* pair of B and Sc atoms, each substituting for Al, at the 180° domain wall on the (21-30) plane of wurtzite AlN, array of kinks spaced 2.5 cells apart on an IDB*, wall moves as the kinks move, defect of charge 0 with its members at (0.333, 0.667, 0) and (-0.333, 0.333, -0.5) of the non-polar parent cell, wall area 82 Å²/defect: PBEsol on r2SCAN+rVV10 geometries (remark: not checked against measurements) defect–domain-wall binding energy (positive = attractive) 0.151 eV, absolute value of the defect energy difference between the two domains 0.083 eV
* perovskite SrTiO3 with 4 Ca for Sr in 8 formula units, one quasi-random cell, stress-free, space group Pmm2, pseudocubic axes a ≤ b ≤ c, single domain at 0 K and fixed strain: GGA-PBEsol (remark: the same calculation in r2SCAN+rVV10 missed its lab check; the perovskite cell's tilts and polarity may come from its cation order; a very soft mode makes the permittivity uncertain along one axis; the cell is polar, so this may be a frozen ferroelectric's response; omits the quantum motion that keeps real SrTiO3 non-polar) average static permittivity ⟨ε_s⟩ 173, static dielectric constant ε_0 in the a direction 127, static relative permittivity along the b axis 355, c-axis static dielectric constant 36.5